r²SCAN+rVV10 with HSE06 band edges gives P63/mmc MoS2(0001) on F-43m GaAs(111)B, fit 2 a ΔE_v (film relative to the substrate) of -0.877 eV and a ΔE_c (film relative to the substrate) of -0.736 eV. r²SCAN+rVV10 with HSE06 band edges gives tetragonal SnO(001) on a cubic K2O(111) substrate a ΔE_v (film relative to the substrate) of 0.222 eV and a ΔE_c (film relative to the substrate) of -2.75 eV. r²SCAN+rVV10 with HSE06 band edges predicts that SiC(111)B (F-43m) on a cubic BP(111)A substrate, fit 3 has a ΔE_v (film relative to the substrate) of -1.84 eV and a ΔE_c (film relative to the substrate) of -1.57 eV. r²SCAN+rVV10 with HSE06 band edges predicts that orthorhombic RbO(011) on an ε-GaSe(0001) substrate has a ΔE_v (film relative to the substrate) of 0.823 eV and a ΔE_c (film relative to the substrate) of 2.54 eV.